Q: What does r2SCAN give for Ba substituting for Ca (12-fold site) in Ca3Zn2Ga9 (C2/m) (1 in 6)?
A: The density of states within about 0.4 eV of the Fermi level is 0.326 states/eV per atom.

Q: What does HSE06 give for neutral Vac(Cu) in Cu2 In1 Mg1 (P6₃/mmc) (32-atom cell)?
A: The density of states within about 0.4 eV of the Fermi level is 0.275 states/eV per atom.

Q: What does r2SCAN give for neutral Vac(Al) (4-fold site) in Al3 Au1 Sr2 Zn4 (P4̄m2) (40-atom cell)?
A: The density of states within about 0.4 eV of the Fermi level is 0.424 states/eV per atom.

Q: What does PBEsol give for Mg7Sc (Fm-3m)?
A: The density of states within about 0.4 eV of the Fermi level is 0.740 states/eV per atom.